Calculated properties

We ran r2SCAN meta-GGA on the (0001) surface of ReRu3 (P63/mmc) and found that its specific surface energy is 2.92 J m-2.
We ran r2SCAN meta-GGA on a SnScO2(01-18) slab (R-3m) and found that its specific surface energy is 0.73 J m-2.
We ran r2SCAN meta-GGA on a PbCa2Ge2(1 0 0) slab (P4/mbm) and found that its specific surface energy is 0.74 J m-2.
When a TiZr3Ge4O12(1 0 1) slab (Pm) is calculated with r2SCAN meta-GGA, the specific surface energy is 0.83 J m-2.